Computed values

RbNaTiO3 in C2/c | DFT-HSE06 | high-frequency dielectric constant ε∞ 3.06 | RI 1.75 | birefringence magnitude 0.195 | R (below Eg) 0.074 | electronic polarizability 8.68 Å³ per formula unit
Ba2PdHfO6 in Fm-3m, #225 | DFT-HSE06 | high-frequency dielectric constant ε∞ 5.68 | RI 2.38 | birefringence magnitude 0.000 | R (below Eg) 0.167 | electronic polarizability 19.8 Å³ per formula unit
PrCOB in Cm, #8 | DFT-HSE06 | high-frequency dielectric constant ε∞ 2.91 | RI 1.71 | birefringence magnitude 0.033 | R (below Eg) 0.068 | electronic polarizability 21.4 Å³ per formula unit
Sn3(BF4)F5 in P2_1/c, #14 | DFT-HSE06 | high-frequency dielectric constant ε∞ 2.80 | RI 1.67 | birefringence magnitude 0.020 | R (below Eg) 0.063 | electronic polarizability 17.5 Å³ per formula unit
BiGaHfO5 in C2/c | DFT-r2SCAN (remark: has imaginary modes) | high-frequency dielectric constant ε∞ 4.94 | RI 2.22 | birefringence magnitude 0.128 | R (below Eg) 0.144 | electronic polarizability 14.7 Å³ per formula unit | highest polar LO phonon frequency 737 cm^-1
ErAgTe2 in P-42_1m, #113 | DFT-HSE06 | high-frequency dielectric constant ε∞ 9.25 | RI 3.04 | birefringence magnitude 0.129 | R (below Eg) 0.255 | electronic polarizability 20.0 Å³ per formula unit
POF in P2_1, #4 | r²SCAN and r²SCAN+rVV10 | high-frequency dielectric constant ε∞ 2.69 | ionic permittivity 1.74 | RI 1.64 | birefringence magnitude 0.237 | R (below Eg) 0.059 | electronic polarizability 3.91 Å³ per formula unit
Cu2ZnSiSe2S2 in Fmm2, #42 | DFT-r2SCAN | high-frequency dielectric constant ε∞ 7.46 | ionic permittivity 2.41 | RI 2.73 | birefringence magnitude 0.125 | R (below Eg) 0.215 | electronic polarizability 25.4 Å³ per formula unit
Rb2CuCl3 in Pnma, #62 | r²SCAN and r²SCAN+rVV10 | high-frequency dielectric constant ε∞ 2.81 | ionic permittivity 2.45 | RI 1.68 | birefringence magnitude 0.056 | R (below Eg) 0.064 | electronic polarizability 14.9 Å³ per formula unit
Ag4HfTe4 in I-42m | DFT-HSE06 | high-frequency dielectric constant ε∞ 7.26 | RI 2.69 | birefringence magnitude 0.004 | R (below Eg) 0.210 | electronic polarizability 43.0 Å³ per formula unit
Sr2Pb in Pnma | DFT-r2SCAN | high-frequency dielectric constant ε∞ 15.4 | ionic permittivity 9.84 | RI 3.93 | birefringence magnitude 0.303 | R (below Eg) 0.353 | electronic polarizability 23.2 Å³ per formula unit
LiHgPO4 in P-42_1m, #113 | DFT-r2SCAN | high-frequency dielectric constant ε∞ 3.31 | ionic permittivity 4.88 | RI 1.82 | birefringence magnitude 0.165 | R (below Eg) 0.084 | electronic polarizability 8.91 Å³ per formula unit
CaCuSeF in P4/nmm, #129 | DFT-r2SCAN | high-frequency dielectric constant ε∞ 5.61 | ionic permittivity 8.22 | RI 2.37 | birefringence magnitude 0.363 | R (below Eg) 0.165 | electronic polarizability 9.44 Å³ per formula unit
barium metaantimonate in P-31m, #162 | DFT-HSE06 | high-frequency dielectric constant ε∞ 3.13 | RI 1.77 | birefringence magnitude 0.129 | R (below Eg) 0.077 | electronic polarizability 14.1 Å³ per formula unit
Ba4SbPO in I4mm | r²SCAN and r²SCAN+rVV10 | high-frequency dielectric constant ε∞ 7.56 | ionic permittivity 24.6 | RI 2.75 | birefringence magnitude 0.050 | R (below Eg) 0.218 | electronic polarizability 39.0 Å³ per formula unit
Ag2ZnCoF6 in P2_1/c, #14 | r²SCAN+U and HSE06 | high-frequency dielectric constant ε∞ 2.68 | ionic permittivity 6.01 | RI 1.64 | birefringence magnitude 0.006 | R (below Eg) 0.059 | electronic polarizability 10.7 Å³ per formula unit